Crystal & Space group & Method & Remark & Heat of formation [eV per atom] \\
\hline
InGa$_{3}$BBi$_{5}$ & R3m, #160 & rMS-RPBEl & - & 0.26 \\
Na5CuSb2 & R-3m & LDA & doubtful: it includes the strain energy of another functional's geometry & -0.33 \\
W5Al & P4/mmm & PBEsol & - & 0.09 \\
ordered Cs$_{0.5}$K$_{0.5}$ZnP & P-3m1, #164 & r²SCAN & - & -0.56 \\
CuPt-ordered Ga$_{0.5}$Al$_{0.5}$As & R3m, #160 & r²SCAN & - & -0.54 \\
Y$_{2}$Pt$_{3}$NiAl$_{2}$ & P3m1, #156 & r²SCAN+rVV10 & - & -1.07 \\
Mg$_{2}$ScWS$_{5}$O & P1, #1 & r²SCAN & - & -1.49 \\
Mg2Lu2Zr & I4/mmm & PET-OMAD-S (machine-learned potential) & - & 0.00 \\